Simulation summary

crystal, space group, functional, result
CuK₂H₃, #64, r²SCAN, closest Cu–H contact distance 1.64 angstrom; closest K–H contact distance 2.69 angstrom
Ti2PtAuAl2, P-6m2, r²SCAN, closest Au–Al contact distance 2.54 angstrom; closest Pt–Al contact distance 2.54 angstrom; NN Ti–Ti separation 2.74 angstrom
Ni₉Zr₂Sc, #166, r²SCAN, NN Ni–Ni separation 2.37 angstrom; closest Zr–Ni contact distance 2.71 angstrom; closest Sc–Ni contact distance 2.77 angstrom
Zr₂Hf₃N₄, #12, r²SCAN, closest Hf–N contact distance 2.21 angstrom; closest Zr–N contact distance 2.27 angstrom
ZnNi₆Sc₁₂, #204, r²SCAN, NN Ni–Ni separation 2.33 angstrom; closest Sc–Ni contact distance 2.46 angstrom; closest Sc–Zn contact distance 3.13 angstrom
Pb₃Li₂Se₄, #12, r2SCAN+rVV10, closest Li–Se contact distance 2.57 angstrom; closest Pb–Se contact distance 2.89 angstrom
AgPuSnCl6, P-31c, r2SCAN+U, closest Pu–Cl contact distance 2.74 angstrom; closest Ag–Cl contact distance 2.75 angstrom; closest Sn–Cl contact distance 2.85 angstrom
SrTmInBr6, P-31c, r2SCAN+rVV10, closest Tm–Br contact distance 2.76 angstrom; closest Sr–Br contact distance 3.03 angstrom; closest In–Br contact distance 3.25 angstrom